Calculations on Mg on Hf's site next to Sn on Hf's site in monoclinic HfO2 (space group P21/c) (charge -1, spin 1/2, about C1 symmetry, nucleus: Hf with 7 O at 2.03 to 2.21 Å, 2.17 Å from the atom with the most spin) with PBEsol on HSE06 geometries (remark: this charge is never the stable one; the isotropic part lacks core polarization) yield a ¹⁷⁷Hf isotropic hyperfine parameter a_iso of -15.0 MHz and a dipolar ¹⁷⁷Hf hyperfine coupling constant T (A∥ = a_iso + 2T) of -0.51 MHz.